We ran r²SCAN+rVV10 on a-HfO2-Y2O3-ZrO2-MgO (molar ratio 65.2:8.7:17.4:8.7) (remark: a learned potential made the glass; this method failed its lab check; its conductivities tend to be low) and found that its Allen-Feldman thermal conductivity at 300 K is 0.875 W m-1 K-1 and its coefficient of thermal diffusivity at 300 K is 0.343 mm²/s.
When a-ZrO2-Nb2O5-La2O3 (molar ratio 66.7:20:13.3) is calculated with r²SCAN+rVV10 (remark: a learned potential made the glass; this method failed its lab check; its conductivities tend to be low), the Allen-Feldman thermal conductivity at 300 K is 0.895 W m-1 K-1 and the coefficient of thermal diffusivity at 300 K is 0.378 mm²/s.
When a-HfO2-TiO2 (molar ratio 62:38) is calculated with r²SCAN+rVV10 (remark: a learned potential made the glass; this method failed its lab check; its conductivities tend to be low), the Allen-Feldman thermal conductivity at 300 K is 0.858 W m-1 K-1 and the coefficient of thermal diffusivity at 300 K is 0.335 mm²/s.
We ran r²SCAN+rVV10 on a-HfO2-Y2O3-Nb2O5 (molar ratio 75:21.2:3.8) (remark: a learned potential made the glass; this method failed its lab check; its conductivities tend to be low) and found that its Allen-Feldman thermal conductivity at 300 K is 0.852 W m-1 K-1 and its coefficient of thermal diffusivity at 300 K is 0.341 mm²/s.
When a-Se47Sb42As11 is calculated with r²SCAN+rVV10 (remark: a learned potential made the glass; this method failed its lab check; its conductivities tend to be low), the Allen-Feldman thermal conductivity at 300 K is 0.173 W m-1 K-1 and the coefficient of thermal diffusivity at 300 K is 0.130 mm²/s.
We ran r²SCAN+rVV10 on amorphous Ta89Y11 oxide (remark: a learned potential made the glass; this method failed its lab check; its conductivities tend to be low) and found that its Allen-Feldman thermal conductivity at 300 K is 0.701 W m-1 K-1 and its coefficient of thermal diffusivity at 300 K is 0.318 mm²/s.
When a-Si0.66Zr0.22Ba0.12O0.48N0.93 is calculated with r²SCAN+rVV10 (remark: a learned potential made the glass; this method failed its lab check; its conductivities tend to be low), the Allen-Feldman thermal conductivity at 300 K is 0.773 W m-1 K-1 and the coefficient of thermal diffusivity at 300 K is 0.391 mm²/s.
We ran r²SCAN+rVV10 on amorphous In39Ga30Zn19Sn12 oxide (remark: a learned potential made the glass; this method failed its lab check; its conductivities tend to be low) and found that its Allen-Feldman thermal conductivity at 300 K is 0.795 W m-1 K-1 and its coefficient of thermal diffusivity at 300 K is 0.311 mm²/s.
When a-Al0.41Si0.32Ba0.27O1.13N0.26 is calculated with r²SCAN+rVV10 (remark: a learned potential made the glass; this method failed its lab check; its conductivities tend to be low), the Allen-Feldman thermal conductivity at 300 K is 0.697 W m-1 K-1 and the coefficient of thermal diffusivity at 300 K is 0.370 mm²/s.
When a-H23N35Si42 (mass density 2.465 g cm⁻³) is calculated with r²SCAN+rVV10 (remark: a learned potential made the glass; this method failed its lab check; its conductivities tend to be low), the Allen-Feldman thermal conductivity at 300 K is 0.900 W m-1 K-1 and the coefficient of thermal diffusivity at 300 K is 0.468 mm²/s.
When a-Si0.73Al0.27O0.52N0.89 is calculated with r²SCAN+rVV10 (remark: a learned potential made the glass; this method failed its lab check; its conductivities tend to be low), the Allen-Feldman thermal conductivity at 300 K is 1.33 W m-1 K-1 and the coefficient of thermal diffusivity at 300 K is 0.623 mm²/s.
When amorphous C72B28 at 2.901 g/cm³ is calculated with r²SCAN+rVV10 (remark: a learned potential made the glass; this method failed its lab check; its conductivities tend to be low), the Allen-Feldman thermal conductivity at 300 K is 2.05 W m-1 K-1 and the coefficient of thermal diffusivity at 300 K is 0.882 mm²/s.
When a-In2O3-SnO2 (37.4 mol% SnO2, balance In2O3) is calculated with r²SCAN+rVV10 (remark: a learned potential made the glass; this method failed its lab check; its conductivities tend to be low), the Allen-Feldman thermal conductivity at 300 K is 0.772 W m-1 K-1 and the coefficient of thermal diffusivity at 300 K is 0.314 mm²/s.
When a-Se56Sb20As13S11 is calculated with r²SCAN+rVV10 (remark: a learned potential made the glass; this method failed its lab check; its conductivities tend to be low), the Allen-Feldman thermal conductivity at 300 K is 0.144 W m-1 K-1 and the coefficient of thermal diffusivity at 300 K is 0.106 mm²/s.
We ran r²SCAN+rVV10 on a-In2O3-Ga2O3-Al2O3 (molar ratio 51:32:17) (remark: a learned potential made the glass; this method failed its lab check; its conductivities tend to be low) and found that its Allen-Feldman thermal conductivity at 300 K is 0.776 W m-1 K-1 and its coefficient of thermal diffusivity at 300 K is 0.311 mm²/s.
We ran r²SCAN+rVV10 on a-Al2O3-HfO2-La2O3 (molar ratio 54.6:31.9:13.4) (remark: a learned potential made the glass; this method failed its lab check; its conductivities tend to be low) and found that its Allen-Feldman thermal conductivity at 300 K is 0.917 W m-1 K-1 and its coefficient of thermal diffusivity at 300 K is 0.383 mm²/s.
We ran r²SCAN+rVV10 on a-Ta2O5-SrO (molar ratio 43.9:56.1) (remark: a learned potential made the glass; this method failed its lab check; its conductivities tend to be low) and found that its Allen-Feldman thermal conductivity at 300 K is 0.580 W m-1 K-1 and its coefficient of thermal diffusivity at 300 K is 0.273 mm²/s.
We ran r²SCAN+rVV10 on amorphous Hf53Lu47 oxide (remark: a learned potential made the glass; this method failed its lab check; its conductivities tend to be low) and found that its Allen-Feldman thermal conductivity at 300 K is 0.765 W m-1 K-1 and its coefficient of thermal diffusivity at 300 K is 0.312 mm²/s.
When amorphous Hf51La37Zr12 oxynitride with 46% N is calculated with r²SCAN+rVV10 (remark: a learned potential made the glass; this method failed its lab check; its conductivities tend to be low), the Allen-Feldman thermal conductivity at 300 K is 0.740 W m-1 K-1 and the coefficient of thermal diffusivity at 300 K is 0.337 mm²/s.
We ran r²SCAN+rVV10 on a-HfO2-SiO2-Al2O3 (molar ratio 47.7:38.6:13.6) (remark: a learned potential made the glass; this method failed its lab check; its conductivities tend to be low) and found that its Allen-Feldman thermal conductivity at 300 K is 0.706 W m-1 K-1 and its coefficient of thermal diffusivity at 300 K is 0.321 mm²/s.
We ran r²SCAN+rVV10 on a-Ta2O5-GeO2-BaO (molar ratio 50.4:36.1:13.5) (remark: a learned potential made the glass; this method failed its lab check; its conductivities tend to be low) and found that its Allen-Feldman thermal conductivity at 300 K is 0.612 W m-1 K-1 and its coefficient of thermal diffusivity at 300 K is 0.287 mm²/s.
We ran r²SCAN+rVV10 on a-S56Ge28Se16 (remark: a learned potential made the glass; this method failed its lab check; its conductivities tend to be low) and found that its Allen-Feldman thermal conductivity at 300 K is 0.168 W m-1 K-1 and its coefficient of thermal diffusivity at 300 K is 0.134 mm²/s.
We ran r²SCAN+rVV10 on a-Al0.58Zr0.42O0.73N0.65 (remark: a learned potential made the glass; this method failed its lab check; its conductivities tend to be low) and found that its Allen-Feldman thermal conductivity at 300 K is 1.04 W m-1 K-1 and its coefficient of thermal diffusivity at 300 K is 0.436 mm²/s.
When a-Te61Ge33Se6 is calculated with r²SCAN+rVV10 (remark: a learned potential made the glass; this method failed its lab check; its conductivities tend to be low), the Allen-Feldman thermal conductivity at 300 K is 0.134 W m-1 K-1 and the coefficient of thermal diffusivity at 300 K is 0.112 mm²/s.